Task: estimate the ωB97X-D3(BJ) result for the reaction of RuOClF3 with HCl to form RuOCl2F2 and HF in the gas phase.
Answer: internuclear separation of the reacting Ru–F bond in the first reactant 1.84 Å, Ru-F Mayer BO (reacting bond, reactant 1) 0.82, first reactant's Hirshfeld charge on ruthenium 0.91 e, length of the reacting H–Cl bond in the second reactant 1.28 Å and H-Cl Mayer BO (reacting bond, reactant 2) 0.99

Task: estimate the ωB97X-D3(BJ) result for the reaction of RuOF4 with H2O2 to form RuO(OOH)F3 and HF in the gas phase.
Answer: internuclear separation of the reacting Ru–F bond in the first reactant 1.83 Å, Ru-F Mayer BO (reacting bond, reactant 1) 0.83, first reactant's Hirshfeld charge on ruthenium 1.00 e, length of the reacting H–O bond in the second reactant 0.97 Å and H-O Mayer BO (reacting bond, reactant 2) 0.98

Q: What does ωB97X-D3(BJ) give for the reactant-side complex (gas-phase protolysis, RuClF4 + HCl → RuCl2F3 + HF) (total spin 3/2)?
A: The length of the Ru–F bond that is cleaved in the reaction is 1.85 Å, the Mayer bond order of the Ru–F bond broken in the reaction is 0.82, the length of the H–Cl bond that is cleaved in the reaction is 1.29 Å, the Mayer bond order of the H–Cl bond broken in the reaction is 0.94, the distance between the Ru and Cl atoms that become bonded in the reaction is 2.61 Å and the Mayer bond order of the Ru–Cl bond formed in the reaction is 0.41.